First-principles data

[the study of a defect (r²SCAN, along one configuration coordinate)] barium pyrovanadate in P-1, triclinic, Sb at the vanadium position (Sb_V): full width at half maximum of the defect emission at 300 K = 0.66 eV, Huang-Rhys factor of the defect = 29.7
[the study of a defect (r²SCAN+rVV10, along one configuration coordinate)] Ag2HgGeTe3S in Cm, monoclinic, Pt at the Ag position (Pt_Ag): full width at half maximum of the defect emission at 300 K = 0.21 eV, Huang-Rhys factor of the defect = 9.5
[the study of a defect (r²SCAN, along one configuration coordinate)] Bi2(SeO3)2(SeO4) in C2/c, Ge on Bi's site: full width at half maximum of the defect emission at 300 K = 0.79 eV, Huang-Rhys factor of the defect = 36.3
[the study of a defect (r²SCAN, along one configuration coordinate)] TiV2O7 in Pa-3, cubic, In at the Ti position (In_Ti): full width at half maximum of the defect emission at 300 K = 0.63 eV, Huang-Rhys factor of the defect = 11.4
[the study of a defect (r²SCAN, along one configuration coordinate)] Zn2Mo3O8 in P63mc, hexagonal, P at the O position (P_O): full width at half maximum of the defect emission at 300 K = 0.44 eV, Huang-Rhys factor of the defect = 8.9
[the study of a defect (r²SCAN, along one configuration coordinate)] NZP-type BaTi4(PO4)6, Na at the Ba position (Na_Ba): full width at half maximum of the defect emission at 300 K = 0.77 eV, Huang-Rhys factor of the defect = 14.9
[the study of a defect (r²SCAN, along one configuration coordinate)] Bi12SnO20 in I23, cubic, In at the Sn position (In_Sn): full width at half maximum of the defect emission at 300 K = 0.54 eV, Huang-Rhys factor of the defect = 15.5
[the study of a defect (r²SCAN+rVV10, along one configuration coordinate)] MgCd3S4 in P-43m, As on S's site: full width at half maximum of the defect emission at 300 K = 0.36 eV, Huang-Rhys factor of the defect = 16.2
[the study of a defect (r²SCAN, along one configuration coordinate)] 6H-SiC in P63mc, Y on Si's site: full width at half maximum of the defect emission at 300 K = 0.45 eV, Huang-Rhys factor of the defect = 5.4
[the study of a defect (r²SCAN, along one configuration coordinate)] Li5TaO5 in C2/m, monoclinic, Ir at the Ta position (Ir_Ta): full width at half maximum of the defect emission at 300 K = 0.69 eV, Huang-Rhys factor of the defect = 11.4
[the study of a defect (r²SCAN, along one configuration coordinate)] YNbO2(SeO3)2 in Cmce, orthorhombic, Al at the Se position (Al_Se): full width at half maximum of the defect emission at 300 K = 0.71 eV, Huang-Rhys factor of the defect = 21.8
[the study of a defect (r²SCAN, along one configuration coordinate)] Hf(CN2)2 in Pbcn, Cr on Hf's site: full width at half maximum of the defect emission at 300 K = 0.59 eV, Huang-Rhys factor of the defect = 4.4